{"compound": "amorphous indium gallium zinc oxide with an atomic ratio of In:Ga:Zn = 1:4:1", "system": "Zn atom (with a share of the trapped electrons; neighbours O at 2.02, 2.04 and 2.04 Å; nearest metal In at 2.57 Å; 2.3 Å from the defect) at interstitial H (charge -1; as a hydroxyl; nearest metals Zn at 2.3 Å, Ga at 2.3 Å, In at 2.5 Å, Ga at 2.8 Å and Ga at 3.0 Å)", "method": "LAK on r²SCAN geometries", "remark": "such values missed their lab check; a learned potential made the glass; metals trap two of the electrons, and in HSE06 such forms are almost never as stable as charge +1", "nuclear quadrupole coupling constant C_Q of ⁶⁷Zn [MHz]": -11.0, "EFG asymmetry parameter η": 0.39}
{"compound": "monoclinic ZrO2", "space_group": "P21/c", "system": "niobium–fluorine defect pair (Nb_{Zr}–F_{O}), charge 0, spin 1, on the O site with 3 Zr at a mean 2.09 Å, about C1 symmetry, nucleus: O with 3 Zr at 2.13 to 2.23 Å and 1 Nb at 2.20 Å, 2.2 Å from the atom with the most spin", "method": "HSE", "principal component of A(¹⁷O) with the smallest absolute value [MHz]": 1.45, "¹⁷O HFC principal value Aii (second largest in magnitude) [MHz]": -2.21, "largest-magnitude principal value of the ¹⁷O hyperfine tensor [MHz]": 4.70, "core spin-polarisation contribution to A_iso(¹⁷O) [MHz]": 1.32}
{"compound": "clean AlAs(110)", "system": "band of the C-C stretch of CH3 bonded to C (the lower in wavenumber of 2 such; one mode per cell) at the reacting site after the step AsH2C(CH3)3(g) → AsHC(CH3)3* + H* (at two bonded surface atoms (bare Al and bare As)), 1.4 nm² cell", "method": "GGA-PBEsol", "remark": "the product may have lower forms", "average length of the stretching bonds [angstrom]": 1.522}
{"compound": "amorphous indium gallium zinc oxide with an atomic ratio of In:Ga:Zn = 1:3:6", "system": "Ga atom (bonded to 5 O at 1.89 to 1.97 Å), defect-free quenched configuration #5", "method": "HSE06 on r²SCAN geometries", "remark": "such values missed their lab check; a learned potential made the glass", "⁷¹Ga QCC (C_Q) [MHz]": -13.7}
{"compound": "gas-phase dissociative electron attachment e⁻ + LaCl3(SMe2) → LaCl2(SMe2) + Cl⁻", "method": "CCSD(T)//ωB97X-D3(BJ)", "remark": "not checked against measurements", "0 K thermochemical limit for the reaction [eV]": 2.02}
{"compound": "GaN", "space_group": "P63mc", "system": "recoiling Ga atom, wurtzite structure, bonded to 4 N, 192-atom cell at 0 K, kicked along [0.78 0.11 -0.89 -1], 52° from pointing at a bonded neighbour, on a line that passes 1.1 Å from the Ga atom 4.4 Å ahead, one trajectory after a recoil of 29.7 eV", "method": "r²SCAN molecular dynamics", "time of maximum E_pot [fs]": 97.0, "recoil atom displacement at peak potential energy [angstrom]": 3.50, "d_min(Ga–Ga) reached in the cell [angstrom]": 1.76, "minimum Ga–N distance reached in the cell [angstrom]": 1.61, "d_min(N–N) reached in the cell [angstrom]": 2.40}
{"compound": "beta-Si3N4", "system": "interstitial iridium atom, charge +1, spin 1, about S6 symmetry, nucleus: Si with 4 N at 1.72 to 1.76 Å, 3.47 Å from the atom with the most spin, mean of 6 alike", "method": "DD-PBE0 on HSE06 geometries", "remark": "the isotropic part lacks core polarization", "²⁹Si a_iso [MHz]": 1.84, "²⁹Si anisotropic HFCC A_aniso (A∥ = A_iso + 2A_aniso) [MHz]": -0.30}
{"compound": "cubic BN", "space_group": "F-43m", "system": "silicon–carbon defect pair (Si_{B}–C_{N}), lowest-energy configuration for each charge state", "method": "r²SCAN", "remark": "not checked against measurements", "ΔV_rel (q = +1, EF = EV) [Å³]": 8.6, "relaxation volume in charge state +1 with the Fermi level at the conduction band minimum [Å³]": 9.1, "linear strain dependence of the formation energy under in-plane biaxial tension on (001), defect charge +1, Fermi level pinned at the valence band edge [meV/%]": -329, "strain sensitivity of the defect formation energy under [110] uniaxial tensile stress, signed minimum over orientations (q = +1, Fermi level at VBM) [meV/%]": -185, "maximum strain derivative of the defect formation energy over orientations, uniaxial tension along [110], charge state +1, Fermi level at the VBM [meV/%]": -146}